TiN (Immm), neutral N vacancy, under +1% of biaxial strain in the (110) plane, 32-atom cell | GGA-PBEsol | density of states within about 0.4 eV of the Fermi level: 0.413 states/eV per atom
ruthenium (Fm-3m), substitutional Au atom (AuRu), 1 in 27 | GGA-PBEsol | density of states within about 0.4 eV of the Fermi level: 0.989 states/eV per atom
ZrTi3Si4 (Cmc21), neutral Si vacancy (site 2 of 3), 32-atom cell | GGA-PBE | density of states within about 0.4 eV of the Fermi level: 0.539 states/eV per atom
Ti2HgC2 (P4mm), neutral C self-interstitial (C_i), 40-atom cell | r2SCAN meta-GGA | density of states within about 0.4 eV of the Fermi level: 0.307 states/eV per atom
hafnium diselenide, 2D form | MS2 | density of states within about 0.4 eV of the Fermi level: 0.073 states/eV per atom
HfZrN2 (P-3m1), neutral N vacancy (next to 6 Zr), 32-atom cell | DFT-LDA | density of states within about 0.4 eV of the Fermi level: 0.292 states/eV per atom
PdPtTe2Se2 (P3m1), S incorporated on the Se sublattice (SSe) (next to 3 Pt), 25% S | GGA-PBEsol | density of states within about 0.4 eV of the Fermi level: 0.375 states/eV per atom
ordered Si2.5GeSn0.5C (R3m), B incorporated on the C sublattice (BC) (site 1 of 2), 25% B | r2SCAN meta-GGA | density of states within about 0.4 eV of the Fermi level: 0.187 states/eV per atom